{"formula": "antiperovskite Cr₃GaN", "sg": "#221", "xc": "DFT-PBEsol", "density of states within about 0.2 eV of the Fermi level [states/eV per atom]": 0.992}
{"formula": "HfZr₂SiO₈", "sg": "#47", "case": "at 7.5 GPa", "xc": "mBJ", "theoretical smallest direct gap [eV]": 2.956}
{"formula": "rock-salt AlSb", "sg": "Fm-3m", "xc": "DFT-PBE", "remark": "doubtful: it includes the strain energy of another functional's geometry", "energy relative to the zinc blende structure [meV/atom]": 233.1}
{"formula": "Hf4ZrC2N3", "sg": "Imm2", "case": "+1.5% biaxial strain in the (001) plane", "xc": "PET-OMat-S (machine-learned potential)", "energy relative to the unstrained cell [meV/atom]": 8.242, "mean in-plane stress, positive in tension [GPa]": 7.140}
{"formula": "β-Si₃N₄", "sg": "#176", "case": "started as P63", "xc": "DFT-PBEsol", "energy relative to the P31c structure [meV/atom]": -0.40}
{"formula": "Ti2TaPd3Si3", "sg": "Amm2", "case": "+3% shear strain between [010] and [100]", "xc": "MACE-MPA-0 (machine-learned potential)", "energy relative to the unstrained cell [meV/atom]": 4.892, "shear stress [GPa]": 3.502}
{"formula": "Ca₂NH", "sg": "#164", "xc": "DFT-PBEsol", "lattice constant a [Å]": 3.465, "lattice constant c [Å]": 6.076, "density [g/cm³]": 2.501, "mean distance to the nearest neighbour [Å]": 2.445, "shortest distance from Ca to its first shell of neighbours [Å]": 2.371, "longest distance from Ca to its first shell of neighbours [Å]": 2.668}
{"formula": "hafnium tungsten oxide HfWO₄", "sg": "#7", "case": "-1.5% biaxial strain in the (100) plane", "xc": "DFT-PBE", "lattice constant a [Å]": 5.282, "lattice constant b [Å]": 4.855, "lattice constant c [Å]": 5.435, "density [g/cm³]": 10.27, "mean distance to the nearest neighbour [Å]": 1.990, "shortest distance from Hf to its first shell of neighbours [Å]": 2.026}
{"formula": "cadmium mercury sulfide CdHgS₂", "sg": "#156", "case": "-2.4% biaxial strain in the (10-10) plane", "xc": "DFT-PBE", "remark": "without LO-TO splitting", "highest zone-center phonon frequency [cm⁻¹]": 300}
{"formula": "BaSrO2", "sg": "R-3m", "case": "-4.5% biaxial strain in the (0001) plane", "xc": "PBEsol+D3(BJ)", "static dielectric constant": 30}
{"formula": "potassium cadmium iodide KCdI₃", "sg": "#221", "case": "at 2 GPa", "xc": "DFT-PBEsol", "lowest optical phonon at the zone centre (negative if imaginary) [cm⁻¹]": -26.61}
{"formula": "sodium bismuth zirconium oxide NaBiZr₂O₆", "sg": "#38", "xc": "PBE0", "theoretical smallest direct gap [eV]": 5.816}